First-principles data

We ran harmonic transition-state theory on RPBE//rev-vdW-DF2 on the reaction Ru(dmpd)2* → Ru(CH3C(CH)CHC(CH2)CH3)(dmpd)* + H* on Ru(0001) precovered with 5.0 O per nm² (1.59 nm² cell, dmpd: 2,4-dimethylpentadienyl) (remark: any barrier to entering the layer is left out; may be too fast, as any rise to the separated fragments isn't counted) and found that its common logarithm of the reaction probability per surface collision from the gas phase at 300 °C, layer blocking not included is -18.5.
When CH<sub>3</sub>CH<sub>2</sub>I* dissociation to CH<sub>3</sub>CHI* and H* on the Mo(110) surface at a Cp precoverage of 2.3 nm⁻² (1.75 nm² cell) is calculated with harmonic transition-state theory on RPBE//rev-vdW-DF2 (remark: any barrier to entering the layer is left out; only an estimate, as no saddle converged; may be too fast, as any rise to the separated fragments isn't counted; a reactant or product has no intact minimum; further bonds break past the saddle), the common logarithm of the reaction probability per surface collision from the gas phase at 300 °C, layer blocking not included is -8.9.